DFT results

Q³ α-cristobalite SiO2(101) surface (4.9 SiOH nm⁻²), band of the O-H stretch of hydrogen-bonded OH bonded to Hf and Si (one mode per cell) at the reacting site before the step O-HfCl3* + H2O2 → O-HfCl2(OOH)* + HCl (earlier: HfCl4 binds at O-H and loses Cl as HCl), 1.6 nm² cell | rev-vdW-DF2 (remark: not checked against measurements) | surface-normal component of the infrared intensity per cell: 0.7 km/mol